Calculated properties

crystal, system, theory, remark, smallest-magnitude principal value of the ⁷⁷Se hyperfine tensor [MHz], principal ⁷⁷Se hyperfine coupling constant (second largest in magnitude) [MHz], principal ⁷⁷Se hyperfine coupling constant (largest in magnitude) [MHz]
wurtzite zinc monoxide, "selenium incorporated on the oxygen sublattice, charge +1, spin 1/2, about C1 symmetry, nucleus: Se with 4 Zn at 2.38 to 2.49 Å, part of the defect and with the most spin", HSE, the isotropic part lacks core polarization; in a test radical the isotropic part was over 25% off the all-electron value, -356, -357, 545
c-elemental silicon, "selenium–vacancy pair, charge +1, spin 1/2, about Cs symmetry, nucleus: Se with 3 Si at 2.43 to 2.44 Å, part of the defect, 3.9 Å from the atom with the most spin", HSE, "rough, as it's sensitive to the k-mesh; the isotropic part lacks core polarization; in a test radical the isotropic part was over 25% off the all-electron value", 15.2, 15.8, 18.0